Calculated properties

V16SiC4 [C2/m], neutral V vacancy (site 3 of 6), 42-atom cell; r2SCAN+D3(BJ)-ATM; density of states within about 0.4 eV of the Fermi energy: 0.735 states/eV per atom
As2In5N3 [R-3m], (11-20) surface plane, 3.5 Å thin film; DFT (PBEsol); E_vac − E_VBM: 4.99 eV
Al3As4In3P2 [P3m1], neutral indium on the aluminum site (In_Al) (next to 4 P), 48-atom host supercell, chemical potentials taken from the elemental phases; hybrid DFT (HSE06); energy of formation: 0.55 eV
MnPd7 [Fm-3m]; HSE12 (remark: not the ground state); density of states within about 0.4 eV of the Fermi energy: 0.390 states/eV per atom; degree of spin polarisation around EF: -68.04 %; max. atomic spin moment ms: 4.516 μB
Pb4Se2SnTe3 [Imm2]; DFT (PBEsol); V/N: 31.0 A^3/atom
Ge2NbO6Y [Amm2]; r2SCAN+D3(BJ)-ATM; heat of formation: -2.38 eV/atom
ordered Mg0.5Zn1.5BiSbN4 [P1]; hybrid DFT (HSE06); mixing enthalpy with respect to Pmn21 Mg2BiSbN4 and Pmn21 Zn2BiSbN4: 1.044 meV atom⁻¹
hafnium indium nitride (Hf6InN) [R-3], neutral nitrogen vacancy (V_N), 32-atom host supercell, chemical potentials taken from the elemental phases; PET-OMat-S (machine-learned potential); energy of formation: 3.75 eV
sodium chromium selenide (NaCrSe2) [P-3m1], neutral sodium vacancy (V_Na), 36-atom host supercell, chemical potentials taken from the elemental phases; DFT (r2SCAN); energy of formation: 2.44 eV
Pt3Ag intermetallic [P-6m2], magnesium substitutional on silver (Mg_Ag), 1 of 9 replaced; r2SCAN+SOC; density of states within about 0.4 eV of the Fermi energy: 0.936 states/eV per atom
InAl3PAs3 [P3m1], neutral Al vacancy (site 1 of 3), 32-atom cell, from the pure elements; r2SCAN+D3(BJ)-ATM; energy of formation: 4.68 eV
Ag3InSn2 intermetallic [Cmcm], (010) surface plane, 4.3 Å thin film; DFT-LDA; work function: 4.35 eV